Computed values

Q: What does DD-r2SCANH give for Zr₃SnO₈ (#215)?
A: The computed widest gap near the Fermi level is 6.434 eV and the computed gap between filled and empty levels is 6.434 eV.

Q: What does r2SCAN+rVV10+SOC give for Ti-site Ga (Ga_Ti) (site 1 of 2) in TiGeO₄ (#47) (1/8 substitution)?
A: The computed widest gap near the Fermi level is 1.915 eV and the computed gap between filled and empty levels is 0.000 eV.